r²SCAN predicts that BaYCuMnO5 in P4/nmm has a crystallographic density Dx of 6.27 g/cm^3, an energy above the lowest-energy combination of other phases of 82 meV/atom, a cohesive energy Ec of 5.59 eV atom⁻¹ and a total density of states (TDOS) at EF of 0.23 per eV per atom.
r²SCAN predicts that monoclinic LuBiTa2O8 in C2, no. 5 has a magnetic moment of 0.00 Bohr magnetons per atom.
PBE gives YMg2 Laves phase a bulk modulus B0 of 43 GPa.
r2SCAN+rVV10 predicts that trigonal Hg3CrS2F6 in P-3m1, no. 164 has a formation energy per atom of -1.70 eV atom⁻¹.